- alpha-germanium(II) telluride (R3m, No. 160), O substitutional on Te (OTe): DD-RSH-CAM shortest O–Ge separation, defect charge -3 1.88 Å, displacement of O from the lattice site in charge state -3 1.15 Å